{"compound": "clean (001) face of TiSi2 in the C54 structure", "system": "Cl atom (in Cl2Si2; bonded to Si; one of 2 alike) of reacted Si2Cl6 (split into Cl2Si2 (on Si and Ti), 3 × Cl (on Ti) and Cl (on Si and Ti)), coverage 0.64 per nm²", "method": "RPBE ΔSCF on r2SCAN+rVV10 geometries", "remark": "its lab check passed, but had no case like this; the thin slab distorts; the surface is metastable, as it has a lower form; other products may be lower", "Cl 2p3/2 core-level binding energy (CLBE, Fermi-level reference, aligned to one measured peak) [eV]": 198.79}
{"compound": "amorphous phase of In-Ga-Zn-O with 1:4:1 cation stoichiometry", "system": "O atom (of a hydroxyl; neighbours Ga at 1.94 Å (which has 4 O), Zn at 2.04 Å (4 O); H at 0.970 Å; 0.97 Å from the defect) at interstitial H (charge +1; as a hydroxyl; nearest metals Ga at 2.5 Å, Zn at 2.5 Å, In at 3.0 Å, Ga at 3.4 Å and In at 3.4 Å)", "method": "HSE06 ΔSCF on r2SCAN geometries", "remark": "a learned potential made the glass; without the cell's charged background, about 0.2 eV higher per unit of positive charge", "O 1s XPS binding energy shift vs. the mean over O atoms in the defect-free film [eV]": 1.80}
{"compound": "Ge-I", "system": "potassium interstitial, in the lowest form on its migration path", "method": "DFT (r2SCAN)", "remark": "this method missed its lab check", "triply degenerate eigenvalue of the elastic dipole tensor (q = +1, E_F = E_v, > 0 for dilatation of the crystal) [eV]": 14.6}
{"compound": "gaseous Mo(PhEt)(CO)2⁻", "system": "anion of: dicarbonyl(ethylbenzene)molybdenum", "method": "ωB97M-V//ωB97X-D3(BJ)", "ground-state spin multiplicity (2S + 1)": 2}
{"compound": "amorphous In2O3", "system": "In atom (neighbours O at 2.06, 2.13, 2.13, 2.23 and 2.51 Å; H at 1.79 Å; nearest metal In at 3.16 Å; 1.79 Å from the defect) at interstitial H (charge -1; as H on metal; nearest metals In at 1.8 Å, In at 1.9 Å, In at 2.8 Å, In at 2.9 Å and In at 3.5 Å)", "method": "r2SCAN ΔSCF", "remark": "not checked against measurements; a learned potential made the glass; usually not the lowest form at this charge; without the cell's charged background, about 0.2 eV higher per unit of positive charge", "In 3d XPS binding energy shift vs. the mean over In atoms in the defect-free film [eV]": -0.26}
{"compound": "α-quartz SiO2", "space_group": "P3221", "system": "C on Si's site next to Ge on Si's site, charge +1, spin 1/2, about C1 symmetry, nucleus: Si with 4 O at 1.61 to 1.62 Å, 3.49 Å from the atom with the most spin", "method": "DD-PBE0 on HSE06 geometries", "remark": "the isotropic part lacks core polarization", "isotropic part of the ²⁹Si hyperfine tensor [MHz]": 1.66, "anisotropic ²⁹Si hyperfine constant b (A∥ = a + 2b) [MHz]": -0.42}
{"compound": "hexagonal Pd2Si", "space_group": "P-62m", "system": "palladium-on-silicon antisite, site of multiplicity 2 and symmetry -6.., lowest such form found", "method": "RPBE + dilute-defect thermodynamics with r2SCAN vibrations", "remark": "not checked against measurements; the vibrations may not be converged with the k-points; the crystal distorts easily, so it may depend on the cell; may be far off, as the crystal is nearly unstable", "log10 of the equilibrium defect site fraction (per lattice site) at 400 °C, on-stoichiometry": -10.7, "log10 of the equilibrium defect concentration per lattice site at 400 °C with 0.2 at.% excess Pd": -2.9, "log10 of the equilibrium defect concentration per lattice site at 400 °C with 0.2 at.% excess Si": -19.9}
{"compound": "cubic TiC", "space_group": "Fm-3m", "system": "ruthenium atom occupying a carbon lattice site", "method": "PBEsol on r2SCAN geometries", "remark": "not checked against measurements", "solution energy of Ru relative to bulk Ru and diamond [eV]": 5.95}